ordered InTe0.5Se0.5 in Cm was studied in vdW-DF-C09, where its formation energy referenced to the R3m phases of InSe and InTe equals 8.191 meV per atom.